Computed values

Formula; Symmetry; System; Functional; Remark; Result; experiment
WMoS4; Pm; +0.75% biaxial strain in the (001) plane; GFN1-xTB (tight binding); -; "directionally averaged hole effective mass (harmonic mean) 0.741 m₀; strain energy Es 1.283 meV atom⁻¹; average of the two in-plane principal stresses (tension taken as positive) 1.575 GPa"; -
α-Si₃N₄; P31c; +0.5% (0001) biaxial strain; GGA-PBEsol; doubtful; directionally averaged hole effective mass (harmonic mean) 1.345 m₀; -
Rb2SnAs2; Ibam; on the lattice of Cs2SnAs2; SCAN; -; directionally averaged hole effective mass (harmonic mean) 1.372 m₀; -
YGaAlN₃; P3m1; -; GGA-PBEsol; doubtful; directionally averaged hole effective mass (harmonic mean) 1.028 m₀; -
cinnabar-type HgTe; -; -; PW91; -; directionally averaged hole effective mass (harmonic mean) 0.633 m₀; HgTe (F-43m): hole mass 0.5 m_e (density-of-states)
TaVMoO8; Cm; -1.5% biaxial strain in the (100) plane; r2SCAN meta-GGA; -; "directionally averaged hole effective mass (harmonic mean) 2.163 m₀; strain energy Es 5.398 meV atom⁻¹; average of the two in-plane principal stresses (tension taken as positive) -4.106 GPa"; -
NaAgCl2; P-3m1; -2.25% biaxial strain in the (0001) plane; GGA-PBEsol; doubtful; directionally averaged hole effective mass (harmonic mean) 1.339 m₀; -
TiSiC2; P3m1; on the lattice of ZrSiC2; GGA-PBE; doubtful; directionally averaged hole effective mass (harmonic mean) 1.745 m₀; -